[PBEsol on r2SCAN geometries] cubic silicon carbide (F-43m), Te substituting for Si at the (110) antiphase boundary, laterally displaced from the ideal structure, net charge 0 e (e > 0) (remark: not checked against measurements; the reference site may not be converged; the charge may not stay on the guest): segregation energy at the site closest to the fault plane (negative = bound) = -1.287 eV
[ωB97M-V/SMD//B3LYP-D4] solution-phase reaction NH3 + Si2H6 → SiH3(NH2) + SiH4 (solvent: water), purely implicit solvation in pure water, undissociated molecules at 1 M (remark: checked against only a few measurements): free energy of reaction ΔGr (T = 25 °C) = -43.9 kJ mol⁻¹, electronic reaction energy ΔE = -38.3 kJ mol⁻¹